formula, system, method, remark, ¹⁷O quadrupolar coupling constant C_Q [MHz]
"a-InGaZnO4 (low density, 5.24 g/cc)", "O atom (bonded to 3 In; to 4 In without the defect; 3.17 Å from the defect) at interstitial H (charge -1; as a hydroxyl; nearest metals Ga at 2.5 Å, Zn at 2.5 Å, In at 2.7 Å, Zn at 3.0 Å and In at 3.1 Å)", LAK on r²SCAN geometries, "such values missed their lab check; a learned potential made the glass; it may ionize in a larger cell; metals trap two of the electrons, and in HSE06 such forms are almost never as stable as charge +1; includes a lasting rearrangement of the glass", 4.84